First-principles data

Q: What does rev-vdW-DF2 give for Ru(CH2CHCH2)(CH2CHCH) adsorbed on Ru(0001)?
A: The minimum Ru(ads)-Ru(surf) bond distance is 2.35 angstrom, the shortest C–Ru bond length between adsorbate and surface is 2.13 angstrom, the shortest H–Ru bond length between adsorbate and surface is 2.02 angstrom, the length of the C–H bond in the adsorbed state is 1.14 angstrom, the length of the longest C-C bond within the adsorbed species is 1.47 angstrom and the longest intra-adsorbate Ru-C bond length is 2.08 angstrom.